{"compound": "orthorhombic C2N2Te2", "space_group": "P2_12_12_1", "system": "under 1 GPa", "method": "r2SCAN+D3(BJ)", "electron effective mass m* [m₀]": 1.57}
{"compound": "RbPH", "space_group": "P1", "method": "r2SCAN", "electron effective mass m* [m₀]": 0.53}
{"compound": "CdTiN2", "space_group": "P3m1", "system": "on the lattice of ZnTiN2", "method": "rVV10", "remark": "doubtful", "electron effective mass m* [m₀]": 0.94}
{"compound": "Cs4K2SbP", "space_group": "P-6m2", "system": "-1% uniaxial strain along [0001]", "method": "HSE06", "electron effective mass m* [m₀]": 0.20}
{"compound": "rhombohedral As", "space_group": "R-3m", "method": "LDA", "electron effective mass m* [m₀]": 0.42}
{"compound": "orthorhombic-I ZrO2", "space_group": "Pbca", "system": "+4.5% shear strain between [010] and [001]", "method": "PBEsol", "electron effective mass m* [m₀]": 1.34}
{"compound": "tetragonal SnHfCa3O7", "space_group": "I4mm", "method": "mBJ", "electron effective mass m* [m₀]": 0.58}
{"compound": "monoclinic KCsGe2H6", "space_group": "Pm", "method": "vdW-DF3-opt2", "electron effective mass m* [m₀]": 0.75}
{"compound": "trigonal Zn3Cd2MgTe6", "space_group": "P3m1", "method": "PBEsol", "electron effective mass m* [m₀]": 0.09}
{"compound": "YF3", "space_group": "Pmmn", "method": "PBEsol", "electron effective mass m* [m₀]": 2.48}
{"compound": "tetragonal SnCa3O5", "space_group": "I4/mcm", "method": "MVS", "electron effective mass m* [m₀]": 0.43}
{"compound": "monoclinic C2H10N2OS3W", "space_group": "P2_1/c", "method": "rVV10", "electron effective mass m* [m₀]": 3.11}
{"compound": "C8H4Cr2S8P2", "space_group": "Cmce", "method": "mBEEF", "remark": "doubtful", "electron effective mass m* [m₀]": 4.26}
{"compound": "tetragonal Sn2SiGeO8", "space_group": "I-4m2", "method": "HSE06", "electron effective mass m* [m₀]": 0.26}
{"compound": "triclinic C20H14N2", "space_group": "P-1", "system": "under 1 GPa", "method": "r2SCAN+D3(BJ)", "electron effective mass m* [m₀]": 2.52}
{"compound": "C7H5NO5", "space_group": "P-1", "system": "+0.8% biaxial strain in the (100) plane", "method": "r2SCAN+rVV10", "remark": "doubtful", "electron effective mass m* [m₀]": 3.46}